Computed values

r2SCAN+rVV10 gives the etch step *AlCl2 + HCl(g) → *AlCl2-Cl + H (on 1 N), where Cl is shared with Al (HCl splitting its H-Cl bond; once the site has reacted with 2 HCl) on bare AlN(10-10) (0.93 nm² cell) (remark: the molecule first splits at other atoms; the reference surface relaxed to a lower form; the saddle covers only a later part of the step; the site starts with other ligands than the equation's) a Al-Cl distance at the transition state (a bond that the reaction forms) of 2.49 Å and a scissile Cl–H bond length in the transition structure of 2.98 Å.
r2SCAN+rVV10 predicts that the reaction AlCl3 → AlCl2* + Cl* (dissociative adsorption) on bare Cu(111) (0.88 nm² cell) (remark: the saddle covers only part of the step) has a d(Al–Cl) at the TS (bond cleaved) of 3.48 Å and a lower-bound estimate of the transition structure's imaginary frequency of 16 cm⁻¹.